Calculated properties

formula; space group; case; theory; remark; magnetic moment per atom [μ_B/atom]
Sr2RuAlO6 (strontium ruthenium aluminum oxide); #225; +2% equibiaxial strain in (001), other strain components zero; LDA; not the ground state; 0.2